Simulation summary

Crystal  Symmetry  System  Theory  Remark  Result
(10-10)-oriented HoNiCu4 surface  P-6m2, #187  -  BEEF-vdW, on RPBE's structures  -  E_ads of OH (BEEF-vdW) -2.18 eV; Cl adsorption energy (BEEF-vdW) -2.68 eV; BEEF-vdW adsorption energy difference E_ads(Cl) − E_ads(OH) -0.51 eV
(110)-oriented Heusler AgAuZn2 surface  -  -  BEEF-vdW, on RPBE's structures  -  E_ads of OH (BEEF-vdW) -0.34 eV; Cl adsorption energy (BEEF-vdW) -0.98 eV; BEEF-vdW adsorption energy difference E_ads(Cl) − E_ads(OH) -0.64 eV
(0001)-oriented AuZn3 surface  P63/mmc, #194  -  BEEF-vdW, on RPBE's structures  relaxed again to a volume 8% larger than its try's  E_ads of OH (BEEF-vdW) -0.39 eV; Cl adsorption energy (BEEF-vdW) -0.93 eV; BEEF-vdW adsorption energy difference E_ads(Cl) − E_ads(OH) -0.54 eV
(103)-oriented SmCu2Si2 surface  I4/mmm, #139  -  BEEF-vdW, on RPBE's structures  -  E_ads of OH (BEEF-vdW) -1.04 eV; Cl adsorption energy (BEEF-vdW) -1.48 eV; BEEF-vdW adsorption energy difference E_ads(Cl) − E_ads(OH) -0.44 eV
(110)-oriented ErNiCu surface  Imma, #74  -  BEEF-vdW, on RPBE's structures  -  E_ads of OH (BEEF-vdW) -2.17 eV; Cl adsorption energy (BEEF-vdW) -2.56 eV; BEEF-vdW adsorption energy difference E_ads(Cl) − E_ads(OH) -0.39 eV
(010)-oriented Ba3Pt2Sb3 surface  Cmcm, #63  slab: large  BEEF-vdW, on RPBE's structures  -  E_ads of OH (BEEF-vdW) -0.98 eV; E_ads of OOH (BEEF-vdW) 2.06 eV; BEEF-vdW adsorption energy difference (OH minus OOH) -3.038 eV